| Crystal | System | Theory | Remark | Result |
|---|---|---|---|---|
| the reaction acac* → CH3CCHC(CH3)O* + O* on Al/Cu-terminated η2-CuAl(001) (axes b < c < a) | acac: acetylacetonate | r2SCAN+rVV10//rev-vdW-DF2 | the same calculation in rev-vdW-DF2 missed its lab check | activation barrier from the adsorbed reactant 0.53 eV |
| perovskite-type BaZrO3 with 2 Y on the Zr sublattice and 1 vacancy on the O sublattice per 8 formula units | lowest arrangement found, stress-free, space group Pmm2, pseudocubic axes a ≤ b ≤ c | r2SCAN+rVV10 | not checked against measurements; the cell is polar, so this may be a frozen ferroelectric's response; includes local shifts around the defects | ionic polarization from formal charges 2.2 μC/cm² |
| complex of Br with a Si dangling bond (three Si neighbors) in the vicinity of the Si(001)/HfO2 interface | 0.6 Å into the Si from interface 1, the upper (001) face of Si against HfO2 | HSE | one site in one model; the site was built around H, so may be tight; a lower structure may be missing; not checked against measurements | passivation reaction energy (negative if exothermic) exchanging atoms with Br2 molecules (Fermi level at mid-gap of Si) -1.04 eV; passivation reaction energy (negative if exothermic) from HBr, releasing 1/2 H2 (Fermi level at mid-gap of Si) -0.49 eV |
| clean GaAs(110) | reaction H2S → SH* + H* (dissociative adsorption), 1.35 nm² cell | transition-state theory on RPBE//r2SCAN+rVV10 | r2SCAN+rVV10 missed its lab check on barriers | log10 of the rate of crossing the barrier in s⁻¹ (from the gas at 1 Torr, per free site, 100 °C) -7.3; log10 of the rate of crossing the barrier in s⁻¹ (from the gas at 1 Torr, per free site, 200 °C) -5.3; log10 of the rate of crossing the barrier in s⁻¹ (from the gas at 1 Torr, per free site, 300 °C) -4.0; log10 of the rate of crossing the barrier in s⁻¹ (from the gas at 1 Torr, per free site, 400 °C) -3.1; log10 of the rate constant of crossing the barrier in s⁻¹ (from the adsorbed state, 100 °C) 1.0; log10 of the rate constant of crossing the barrier in s⁻¹ (from the adsorbed state, 200 °C) 3.5 |
| interstitial Ga near the a-Al2O3/a-InGaZn4O7 interface | 1.0 Å into the amorphous InGaZn4O7 from interface 1, bonded to 5 O at charge +3, bonded to 3 O + 1 Zn at charge +1 | TASK | one site in one model; includes a wider rearrangement of the stack; the defect moves or rebonds away from this site; the same calculation in HSE06 missed its lab check | effective correlation energy U (charge +2) -1.72 eV |
| gas-phase dissociative electron attachment e⁻ + CoCp(CO)(CNMe) → CoCp(CNMe)⁻ + CO | CNMe: methyl isocyanide | ωB97M-V//ωB97X-D3(BJ) | not checked against measurements; the double hybrid and the other functionals disagree; spin-contaminated | thermochemical threshold energy at 0 K 0.60 eV |
| vertical heterostructure of one SnSe2 monolayer on one polar α-In2Se3-type In2S3 monolayer | 1×1 on 1×1 cells, the polar layer strained to fit, the polar layer's dipole away from SnSe2, which lies on its sixfold side | optB86b-vdW | not checked against measurements; sensitive to the choice of valence shells | interlayer binding energy 20.55 meV/Å²; interlayer spacing between the facing atomic planes 2.910 Å |
| surface reaction cyclo[C(CH2CH3)(O)CHCHCHCH](ads) → EtCp(ads) + O(ads) on Ir(100) | - | RPBE//rev-vdW-DF2 | not checked against measurements | reaction energy (each species adsorbed separately) -0.72 eV |
| interstitial hydrogen near the GeO2/Ge(001) heterointerface | 7.7 Å into the Ge from interface 2, bonded to 2 Ge at charge +1, bonded to 1 Ge at charge -1, Fermi level at the VBM of Ge, against H2 molecules | HISS | one site in one model; not checked against measurements | formation energy (charge +1) 1.12 eV; formation energy (charge 0) 1.77 eV |
| monoclinic zirconium dioxide | Pt substitutional on Zr, net spin 0 μB at charge -2 and 1 μB at charge -3 | r²SCAN | one charge is never the lowest (negative U); one charge would lose its carrier to a band; from an extrapolated curve; such values missed their lab check | relaxation energy (charge -3, from the geometry of charge -2) 1.07 eV; Huang Rhys factor (charge -3, from the geometry of charge -2) 27 |
| amorphous InGaZnO4 | reaction Ga-O + CH3OH → Ga-OCH3 + H-O of one molecule with one Ga-O bond, at one 1.84 Å bond picked for a low product, with the attacked Ga bonded to 4 O, and the leaving O to 2 Ga and 1 Zn at angles of 111° and 123° to the bond | rev-vdW-DF2 on r2SCAN+rVV10 geometries | the same calculation in r2SCAN+rVV10 missed its lab check on reaction energies; a learned potential made the glass; other bonds change too; the search is unsure in glasses with a metal | reaction energy (from the free gas and the empty glass, negative if favourable) 0.36 eV |
| aqueous-phase scission of the zirconium–oxygen bond in Zr(OH)F2-OZr(OH)3 (a molecular model for ZrO2) by the F⁻ ion | 3 further explicit waters, etchant at 1 mol/L, a path on which the metal first binds the new group | ωB97M-V/SMD//B3LYP-D4 | this method missed its lab check; the metal has fewer neighbors than in many solids, so may react far more easily than its film; the metal may hold too few waters; ωB97M-V's barriers on metals are below measured ones; forms with a further bridge, which can be much lower, were left out | Gibbs energy barrier at 25 °C (largest rise from the reactants or any minimum reached first) 63.5 kJ/mol; log10 of the Eyring rate per bond in s⁻¹ (25 °C, 1 mol/L of etchant) 1.7 |
| hydrogenated amorphous Si network (H12Si108) in which 10% of the atoms are H | reaction Si-Si + HBr → Si-Br + H-Si of one molecule with one Si-Si bond, lowest found in a search over such bonds | rev-vdW-DF2 on r2SCAN+rVV10 geometries | the same calculation in r2SCAN+rVV10 missed its lab check on reaction energies; a learned potential made the glass; some cells of the glass have a lower form | reaction energy (from the free gas and the empty glass, negative if favourable) -1.55 eV |
| bare β-Ga2O3 (010) surface | surface Ga atom (bonded to 3 O, and to F of the adsorbate; 0.3 Å below the adsorbate-free surface's top heavy atom; one of 2 alike) beside reacted SiF4 (split into F3Si (on Ga and O) and F (on Ga)), coverage 0.73 per nm² | HSE06 ΔSCF on r2SCAN+rVV10 geometries | its lab check passed, but had no case like this; the surface is metastable, as it has a lower form; its calibration, in a metal, may not carry over; other products may be lower | core-level Ga 2p3/2 binding energy (from the vacuum level of the adsorbate-free surface, calibrated to one measured line) 1123.71 eV |
| amorphous SiO2 surface model (OH coverage = 4.1 nm⁻²) | loss peak (mostly the bend of OH bonded to Si) in the infrared difference spectrum (after less before, reacting groups only, field normal to the surface, 20 cm-1 line width) of the step O-H* + (O)2Hf(NEtMe)2* → (O)3Hf(NEtMe)* + HNEtMe (earlier: Hf(NEtMe)4 binds at O-H and loses NEtMe as HNEtMe, then the grafted group loses NEtMe as HNEtMe to another O-H), 1.5 nm² cell | r2SCAN+rVV10 | not checked against measurements; one small patch, and a learned potential made the glass; the product may have lower forms | infrared intensity lost (per cell, as that of one line of the same height) 34 km/mol |
| N2O_ad on the ruthenium (0001) facet already bearing Cp ligands at a surface density of 1.9 nm⁻² | 1.59 nm² cell | optB88-vdW//rev-vdW-DF2 | the same calculation in rev-vdW-DF2 missed its lab check on clean surfaces | adsorption energy (negative if bound) -1.49 eV |